First-principles data

Cl segregated to the Σ75 (3 -4 0)/(2 -11 10) asymmetric grain boundary (52.2°) in fcc Cu, lowest arrangement found, 8.34 solute atoms per nm² by DFT (PBEsol) (remark: not checked against measurements; the solute changed the boundary's structure) -> Ē_seg per solute atom from the most stable bulk Cu site, negative if bound -2.06 eV